{"formula": "NiCu2Al3(01-11) surface", "sg": "P-3m1, trigonal", "case": "nonmagnetic calculation", "xc": "r2SCAN", "electron work function [eV]": 4.56}
{"formula": "MgSc4Al6O16", "sg": "C2/m", "xc": "r2SCAN", "bulk modulus B [GPa]": 156}
{"formula": "Co4IrPt4", "sg": "C2/m, monoclinic", "xc": "r2SCAN", "maximum on-site magnetic moment [μ_B]": 2.21, "saturation magnetization [T]": 1.00, "abs(P(EF)) [%]": 50, "energy change from FM to the most stable non-FM ordering [meV per magnetic atom]": 44}
{"formula": "MgPt2Ru2IrO12", "sg": "Cmmm, orthorhombic", "xc": "r2SCAN", "remark": "the magnetic order is undecided", "total magnetic moment per atom [Bohr magnetons per atom]": 0.00}
{"formula": "Ta7N9", "sg": "C2/m, monoclinic", "xc": "the RPA on the rivals' mixture (on r²SCAN's orbitals)", "energy relative to the competing phase assemblage in the random-phase approximation [meV per atom]": 38}
{"formula": "FeRhSi2", "sg": "P2_1, monoclinic", "xc": "r2SCAN", "heat of formation [eV/atom]": -0.53}
{"formula": "Hf2MnIr(211) surface", "sg": "P4/mmm, tetragonal", "case": "nonmagnetic calculation", "xc": "r2SCAN", "electron work function [eV]": 3.59}
{"formula": "Pd17Tl7", "sg": "P4/mmm", "xc": "r2SCAN", "bulk modulus B [GPa]": 141}
{"formula": "MgSnS2", "sg": "Pnma, orthorhombic", "xc": "HSE06+D3", "theoretical smallest valence-to-conduction band separation at the same k-point [eV]": 2.70, "theoretical band gap in the presence of spin-orbit coupling [eV]": 2.56, "crystallographic density Dx [g/cc]": 3.82, "E_compound − E_competing phases [meV per atom]": 101}
{"formula": "Ni4Pt7(20-1) surface", "sg": "P-1, triclinic", "xc": "r2SCAN", "surface energy per unit area [J/m^2]": 1.74}
{"formula": "Ba3Zr2S7", "sg": "Cmcm, orthorhombic", "xc": "r²SCAN+rVV10", "E_compound − E_competing phases [meV per atom]": 54}
{"formula": "Ga2Al2GeSb2Te", "sg": "P21212", "xc": "r²SCAN+rVV10", "hydrogenic donor binding energy [meV]": 12.1, "effective Bohr radius of a hydrogenic donor [Å]": 42.2, "total (electronic + ionic) dielectric constant ε0 for screening of a point charge": 14.0}
{"formula": "Na2Sr3CaZn5Si5", "sg": "R3m, rhombohedral", "xc": "r²SCAN+rVV10", "crystallographic density Dx [g/cc]": 3.80, "crystal binding energy relative to isolated atoms [eV/atom]": 3.08, "DOS(EF) [per eV per atom]": 0.182}
{"formula": "Hg2Co12Si16O41Cl8", "sg": "Cm, monoclinic", "xc": "r²SCAN+U+rVV10", "mean atomic volume [Å³ per atom]": 13.6}
{"formula": "NaLiRh5CuAu4In20", "sg": "Cm, monoclinic", "xc": "r2SCAN", "crystallographic density Dx [g/cc]": 9.04, "E_compound − E_competing phases [meV per atom]": 25, "crystal binding energy relative to isolated atoms [eV/atom]": 3.34, "DOS(EF) [per eV per atom]": 0.37}
{"formula": "CoNi3Pt2", "sg": "P2/m, monoclinic", "xc": "r2SCAN", "total magnetic moment per atom [Bohr magnetons per atom]": 0.88}
{"formula": "Ba12Zn12ZrSnS28(231) surface", "sg": "I4/m, tetragonal", "xc": "r2SCAN", "surface energy per unit area [J/m^2]": 0.51}
{"formula": "MgNi4Zn5Ge2", "sg": "Imma, orthorhombic", "xc": "r²SCAN+rVV10", "shear modulus [GPa]": 58, "E [GPa]": 152}
{"formula": "Hf2NbSi2(221) surface", "sg": "P4/mbm, tetragonal", "xc": "r2SCAN", "surface energy per unit area [J/m^2]": 2.38}
{"formula": "TmAu2Cd", "sg": "Fm-3m", "xc": "r2SCAN", "crystallographic density Dx [g/cc]": 13.95, "E_compound − E_competing phases [meV per atom]": -6, "DOS(EF) [per eV per atom]": 0.44}
{"formula": "Hf2Ge3Si", "sg": "Amm2, orthorhombic", "xc": "r2SCAN", "total magnetic moment per atom [Bohr magnetons per atom]": 0.00}
{"formula": "BaLa27As26", "sg": "Pm-3m, cubic", "xc": "r²SCAN+rVV10", "heat of formation [eV/atom]": -1.43}
{"formula": "Tl3ScIn2Se6", "sg": "C2/m", "case": "(100) surface", "xc": "r²SCAN+rVV10", "surface energy per unit area [J/m^2]": 0.33}
{"formula": "Na14Cd3Sb4O20(11-1) surface", "sg": "P-1, triclinic", "xc": "r2SCAN", "remark": "may be polar", "surface energy per unit area [J/m^2]": 0.79}